First-principles data

We ran ωB97M-V without VV10//ωB97X-D3(BJ) on gaseous GaH(NMe2) (name: (dimethylamido)hydridogallium) and found that its dipole moment is 0.70 D.
We ran HSE06-D3(BJ)//r²SCAN+rVV10 with a ωB97M-V cluster correction on the etch step (*Ge)SiCl3 + Cl(g) → *Ge• + SiCl4(g) (Cl• breaking the last Si-Ge back bond, from the Si side; once the site has reacted with 2 Cl2; Ge in place of two of the site's Si neighbours) on silicon (100)-(2×1) with a single chlorine on each dimer atom (surface unit cell of 1.18 nm²) (remark: not checked against measurements; includes the strain of a crowded layer; without the halogen atom's spin-orbit coupling) and found that its adsorption energy before reaction (negative if bound) is -0.20 eV.
We ran transition-state theory on rev-vdW-DF2//r²SCAN+rVV10 on the reaction Ru(tmm)(CO)3 → Ru(tmm)(CO)2* + CO* (Ru(tmm)(CO)3 = tricarbonyl(trimethylenemethane)ruthenium) at a full inhibitor layer of (dimethylamino)trimethylsilane (bound by SiMe3(NMe2) → SiC5H14N* + ½ H2; 2.0 per nm²), less one molecule per cell, on clean (0001) surface of cobalt (at a gas pressure of 10 Pa, in a 1.47 nm² simulation cell) (remark: not checked against measurements; from a constrained structure, not a true saddle; with estimated vibrations) and found that its log10 of the rate constant of the reaction from the adsorbed state in s⁻¹ (250 °C) is 9.9.
When tricarbonyl(trimethylenemethane)ruthenium adsorbed on a full inhibitor layer of butanoic acid (bound by nPrCOOH + OH* → C4H7O2* + H2O; 3.4 per nm²), less one molecule per cell, on a-SiO2 with an OH site density of 4.1 sites/nm² (1.45 nm² surface unit cell) is calculated with transition-state theory on r²SCAN+rVV10 (remark: not checked against measurements; one patch of a glass that a learned potential made; the slab has a lower form; with estimated vibrations), the Arrhenius activation energy of molecular desorption (250 °C) is 0.51 eV, the log10 of the prefactor of molecular desorption in s⁻¹ (250 °C) is 17.6, the log10 of the rate constant of molecular desorption in s⁻¹ (150 °C) is 11.4 and the log10 of the rate constant of molecular desorption in s⁻¹ (250 °C) is 12.6.
When an O atom (bonded to 1 In and 2 Ga; 2.86 Å from the defect) at an O vacancy holding two H (charge 0; as two H on metals; the missing O was bonded to 1 In, 1 Ga and 1 Zn; nearest metals Zn at 2.1 Å, In at 2.1 Å, Zn at 2.7 Å, Ga at 3.0 Å and Ga at 3.1 Å) in a-InGaZnO4 model prepared by cooling at 3 K/ps is calculated with HSE06 on r²SCAN geometries (remark: such values missed their lab check; a learned potential made the glass; the sign means little, as η is near 1), the quadrupole coupling C_Q of ¹⁷O is 3.69 MHz.
We ran ωB97X-D3(BJ) on the gas-phase silylation TS for TaCl5 + Si2Cl6 → Ta(SiCl3)Cl4 + SiCl4 (on the singlet surface) and found that its Ta-Cl distance (breaking bond) is 2.68 Å, its Ta-Cl Mayer bond order (breaking bond) is 0.41, its Si-Si distance (breaking bond) is 2.69 Å, its Si-Si Mayer bond order (breaking bond) is 0.53, its Ta-Si distance (forming bond) is 3.24 Å and its Ta-Si Mayer bond order (forming bond) is 0.20.
When antipolar orthorhombic (Pbca) Hf0.5Zr0.5O2 with Y on 6.25% of the cation sites and compensating vacancies on 1.56% of the O sites (stress-free, one quasi-random Hf15Zr15Y2O63 cell) is calculated with DFT (PBEsol) (remark: not checked against measurements), the energy relative to the polar Pca21 phase is -10.0 meV per formula unit.
When gaseous WF6(SMe2) (name: (dimethyl sulfide)hexafluorotungsten) is calculated with ωB97X-D3(BJ), the shortest W-F distance (center to ligand) is 1.858 Å, the longest W-F distance (center to ligand) is 1.875 Å, the W-S distance is 2.669 Å, the smallest F-W-F angle is 77 degrees, the largest F-W-F angle is 150 degrees and the smallest F-W-S angle is 72 degrees.
When the reaction hfac* + NH3* → Hhfac* + NH2* on Ir(211) (Hhfac: hexafluoroacetylacetone (enol), hfac: hexafluoroacetylacetonate) is calculated with harmonic transition-state theory on RPBE//rev-vdW-DF2 (remark: a lower minimum lies just before the saddle), the log10 of the forward rate constant in s⁻¹ (200 °C, per site at unit coverages) is 0.4, the log10 of the forward rate constant in s⁻¹ (300 °C, per site at unit coverages) is 2.4 and the log10 of the forward rate constant in s⁻¹ (400 °C, per site at unit coverages) is 3.9.
When an O atom (bonded to 1 H at 0.98 Å, 1 Zn at 1.95 Å and 1 In at 2.16 Å; bonded to the added H; 4.1 Å into the amorphous In3GaZn2O8 from the interface) at an O vacancy with added 2 H (charge +2; 6.0 Å into the amorphous In3GaZn2O8 from the interface) in a stack of amorphous Al2O3 on amorphous In3GaZn2O8 is calculated with HSE06 ΔSCF (remark: atoms' shifts narrowly missed their lab check; one small model of the interface; includes a wider rearrangement of the stack; the passivant doesn't stay bonded at the defect), the core-level O 1s binding-energy shift (relative to the mean line inside the amorphous In3GaZn2O8 without the defect) is 1.90 eV.
When the VO + Br channel of gas-phase VOBr dissociation is calculated with CCSD(T)//ωB97X-D3(BJ) (remark: not checked against measurements; some of this molecule's thresholds have a large triples correction), the bond dissociation energy at 0 K is 3.84 eV.
We ran r²SCAN on r²SCAN+rVV10 geometries on a C atom (in C8H10O2Ru; bonded to 3 C and Ru; one of 2 alike) of the adsorbed product of the step Ru(dmbd)(CO)3 → Ru(dmbd)(CO)2* + CO* (dmbd = 2,3-dimethylbutadiene) on pristine platinum (111) substrate (surface coverage 0.94 nm⁻²) (remark: the program warned about the relaxation's electronic state; the product may have lower forms; a charge-transfer final state, so the main line may lie higher) and found that its Bader charge of C (with the core hole, counting its charge) is -1.21 e and its adsorbate's gain of Bader electrons with the core hole (which overstates the charge transfer) is 0.83.
We ran hybrid DFT (HSE06) on a Ge–H defect pair (Ge_Al–H_i) in α-Al2O3 (space group R-3c, No. 167) (lowest-energy structure taken separately for each charge) (remark: not checked against measurements) and found that its change in formation energy at a hydrostatic volume change of -1.5% (charge -2, Fermi level at the valence band top) is 450 meV, its change in formation energy at a hydrostatic volume change of +1.5% (charge -2, Fermi level at the valence band top) is -444 meV, its change in formation energy at -2% biaxial strain in the (001) plane (charge -2, Fermi level at the valence band top) is 929 meV, its change in formation energy at +2% biaxial strain in the (001) plane (charge -2, Fermi level at the valence band top) is -1366 meV, its change in formation energy at -1% strain under uniaxial stress along [100] (charge -2, Fermi level at the valence band top) is 157 meV and its change in formation energy at +1% strain under uniaxial stress along [100] (charge -2, Fermi level at the valence band top) is -246 meV.
We ran B2GP-PLYP-D3(BJ)//ωB97X-D3(BJ) on the gas-phase dissociative ionization e⁻ + BMe(NEtMe) → B(NEtMe)⁺ + CH3 + 2 e⁻ (remark: not checked against measurements) and found that its thermochemical threshold energy at 0 K is 10.88 eV.
When rs-GaN with 45.8 cation% Sc (cell and ions relaxed to zero stress, single Ga26Sc22N48 SQS cell) is calculated with r²SCAN+rVV10, the lattice constant a is 4.352 Å.
When vacancy-compensated Sr-doped Pca2₁ Hf0.5Zr0.5O2, Sr on 3.12% of cation sites and vacancies on 1.56% of O sites (single-domain (111) epitaxial film at -1% in-plane biaxial strain, single Zr16Hf15SrO63 SQS, 1 ∥ long axis, 3 ∥ polarization defined relative to the fluorite phase) is calculated with DFT-LDA (remark: not checked against measurements), the elastic constant C44 is 89 GPa, the elastic constant C55 is 93 GPa and the elastic constant C66 is 126 GPa.
We ran hybrid DFT (HSE06) on a Si dangling bond (backed by two Si and one Ge, a centre of the Pb family) near the interface of SiO2 on Si0.75Ge0.25(001) pseudomorphic to Si (depth in Si0.75Ge0.25 = 0.9 Å, relative to interface 1) (remark: one site in one model) and found that its net spin moment (charge state 0) is 1 μB, its length of the Si atom's shortest bond, to Si (charge state 0) is 2.298 Å, its intrinsic atomic orbital (IAO) charge of the Si atom (charge state 0) is -0.05 e and its largest Hirshfeld spin of one atom, on Si (charge state 0) is 0.57 μB.
When vacancy-compensated Mg-doped Pca2₁ HfO2, Mg on 3.12% of cation sites and vacancies on 1.56% of O sites ((111)-oriented film at +2% epitaxial strain, biaxial, one Hf31MgO63 special quasirandom structure, uniform switching through the t-phase) is calculated with r²SCAN+rVV10 (remark: the tetragonal structure is distorted), the mean travel of the anions relative to the cations is 0.500 Å and the effective charge of an anion over its travel is -1.94 e.
When a Ga atom (neighbours O at 1.87, 1.89 and 1.89 Å; H at 1.53 Å; nearest metal In at 3.00 Å; 1.53 Å from the defect) at interstitial H (charge -1; as H on metal; nearest metals Ga at 1.5 Å, In at 2.3 Å, In at 2.5 Å, In at 3.3 Å and Ga at 3.4 Å) in amorphous In-Ga mixed oxide with a molar In-to-Ga ratio of 3:1 is calculated with DFT (r2SCAN) (remark: not checked against measurements; a learned potential made the glass; usually not the lowest form at this charge; includes a lasting rearrangement of the glass; without the cell's charged background, about 0.2 eV higher per unit of positive charge; with the core hole its sign may differ), the initial-state Ga 1s binding-energy shift (relative to its element's mean in the defect-free film) is -0.15 eV and the initial-state Ga 1s binding-energy shift (relative to the same atom without the defect) is 0.06 eV.
We ran r²SCAN + a wind-force scattering model on the vacancy-mediated jump of one W solute atom into an adjacent vacant Mo site in Mo (space group Im-3m, No. 229) (jump distance 2.73 Å, fractional displacement (0.5, 0.5, 0.5)) (remark: this method missed its lab check; the scattering model may not suit this case; its sign is often wrong in transition metals) and found that its electron-wind coefficient K, the wind's effective charge times the resistivity (negative if pushed along the electron flow) (current along the jump) is 81 μΩ cm.
When a N–vacancy defect pair (N_O–V_O) in sinoite (Si2N2O) (charge +2, spin 1/2, about Cs symmetry, nucleus: N with 2 Si at 1.68 Å, part of the defect and with the most spin) is calculated with hybrid DFT (HSE06), the principal ¹⁴N hyperfine value (smallest in size) is -10.1 MHz, the principal ¹⁴N hyperfine value (middle in size) is -11.6 MHz, the principal ¹⁴N hyperfine value (largest in size) is 102 MHz and the core-polarization part of the isotropic ¹⁴N hyperfine coupling is -37.2 MHz.
When the gas-phase ion-pair dissociation e⁻ + TiFCl3 → TiFCl2⁺ + Cl⁻ + e⁻ is calculated with CCSD(T)//ωB97X-D3(BJ) (remark: not checked against measurements; some of this molecule's thresholds have a large triples correction), the thermochemical threshold energy at 0 K is 9.50 eV.
We ran r²SCAN+rVV10 on one He atom in SiOCN glass (H atomic fraction 11%, model stoichiometry Si40O40N18C10H14) (one cell's bottleneck, ring composition 9 Si, 6 N, 3 O, center 1.66 Å from the nearest unperturbed host atom, shortest guest–host distance 1.85 Å (He–H)) (remark: the glass is a bond-switching model) and found that its length of the hop over the barrier is 5.5 Å, its largest net move of an atom of the glass in the hop over the barrier is 0.0 Å, its barrier of that single hop from its shallower side (at coarser settings) is 0.23 eV and its barrier of that single hop from its deeper side (at coarser settings) is 0.26 eV.
We ran RPBE//r²SCAN+rVV10 on the reaction HfI4 → HfI3* + I* on bare TiN(100) surface (1.16 nm² surface unit cell) (remark: not checked against measurements) and found that its reaction energy (from the separated reactants to the adsorbed products) is -0.40 eV.
We ran ωB97M(2)//PBE0-D3(BJ) on the gas-phase reaction SiMe(OMe)3 + HF → SiF(OMe)3 + CH4 and found that its reaction enthalpy at 298 K is -149.8 kJ/mol.
When the reaction HfCp(NMe2)3 → C11H22HfN3* + H* (by C-H scission; HfCp(NMe2)3 = (cyclopentadienyl)tris(dimethylamido)hafnium) at a full inhibitor layer of CF3COOH (bound by CF3COOH → C2O2F3* + ½ H2; 6.1 per nm²) on clean (111) surface of copper (1.48 nm² surface unit cell) is calculated with r²SCAN+rVV10 (remark: not checked against measurements; a surface atom is drawn up, over an unknown barrier; the inhibitors move aside, over an unknown barrier), the reaction energy (from the separated reactants to the adsorbed products) is 1.28 eV.
When Mn single atom + V_Se(top) in free-standing 1T-PtSe2 monolayer is calculated with r²SCAN+rVV10 (remark: not checked against measurements; the top is a crossing of two electronic states; from below, a trap on the path costs more to leave; leaving the opening costs more), the barrier to pass through the sheet from where it lands (from above) is 1.89 eV and the barrier to pass through the sheet from where it lands (from below) is 0.62 eV.
We ran G₀W₀@r²SCAN + r²SCAN relaxation energies on H on C's site in 4H-SiC (space group P63mc) (on the 2a site with 4 Si neighbours at a mean 1.89 Å) (remark: the host's gap may be too narrow; not converged with the cell's size; not checked against measurements) and found that its transition level above valence band (+1/0) is 2.16 eV and its transition level above valence band (0/-1) is 2.77 eV.
When B adatom on a freestanding 2H-MoS2 monolayer is calculated with dielectric-dependent range-separated hybrid r²SCAN (remark: the same atoms are lower as another defect; such values missed their lab check), the transition level above valence band (+1/0) is 1.39 eV, the transition level below conduction band (+1/0) is 1.37 eV, the transition level relative to the vacuum level (+1/0) is -5.27 eV, the transition level above valence band (0/-1) is 2.38 eV, the transition level below conduction band (0/-1) is 0.37 eV and the transition level relative to the vacuum level (0/-1) is -4.28 eV.
We ran r²SCAN+rVV10 with HSE06 band edges on interstitial Fe in α-SnO (space group P4/nmm) (in the growth that favours it most, with chemical potentials relative to the elements of -0.03 eV for Fe) (remark: an unsure finite-size correction; a lower state may be missing; not checked against measurements) and found that its formation energy with Fermi level at valence band top (charge +2) is 3.00 eV, its formation energy with Fermi level at valence band top (charge +1) is 2.69 eV and its formation energy with Fermi level in mid gap is 2.83 eV.
When W(NtBu)2(NMe2)2 adsorbed on hydroxylated bixbyite Y2O3(111), with 3.1 bridging OH per nm² (molecular adsorption, coverage 0.52 nm⁻²) is calculated with RPBE-D3//r²SCAN+rVV10 (remark: not checked against measurements; a bond of the surface opens), the adsorption energy (negative if bound) is -1.51 eV.
We ran RPBE on Si substituting for Co at the coincidence interface of B20 CoSi(001) with Ti-terminated TiN(111) (one antisite atom per 1.15 nm², matched at 6:15 surface cells, rotated by 0°, TiN strained by 1.5% and -2.4%) (remark: not checked against measurements; an idealized interface, with no sites tried inside the TiN; the interface was relaxed in a higher electronic state) and found that its segregation energy from a substitutional site in bulk CoSi (negative if bound) (most stable site) is -1.98 eV.